DFT results

SrCoO6Cl (P312)
functional: PET-OMat-S (machine-learned potential)
B0: 111 GPa

Y3Lu5O4 (C2)
functional: DFT-PBEsol
B0: 98 GPa

Ti3Mo3Sb2 (R32)
functional: DFT-PBEsol
B0: 188 GPa

ZrPb2 (Cmcm)
functional: MACE-MPA-0 (machine-learned potential)
B0: 72 GPa

chalcopyrite CuTlSe2
functional: PET-OMAD-S (machine-learned potential)
B0: 55 GPa

RbLiTeBr6 (P312)
functional: PET-MAD-S 1.6 (machine-learned potential)
B0: 11 GPa

Ag2PtCuAl2 (C2)
functional: DFT-PBEsol
B0: 137 GPa

MoFe8 (I4/mmm)
functional: PET-OMat-S (machine-learned potential)
B0: 172 GPa

PtCuAl2 (I4/mmm)
functional: PET-OMat-S (machine-learned potential)
remark: doubtful: it relaxed to a cell whose proportions differ from the given one's by over 8%
B0: 157 GPa

KMgTlF4 (I4mm)
functional: SevenNet-l3i5 (machine-learned potential)
B0: 38 GPa

NaCl
functional: DFT-PBEsol
B0: 26 GPa
experiment: bulk modulus 23.8 GPa (halite, static compression)

Fe6Pt4NiPd (I4/mmm)
functional: DFT-PBEsol
B0: 224 GPa

Na2AcYSe4 (P2/m)
functional: DFT-PBEsol
B0: 37 GPa

AgY4Ga3 (P4/mmm)
functional: DFT-PBEsol
B0: 74 GPa

WP (P-6m2)
functional: DFT (r2SCAN)
B0: 255 GPa

Cs5RbAu4I2 (C2/m)
functional: DFT-PBEsol
B0: 10 GPa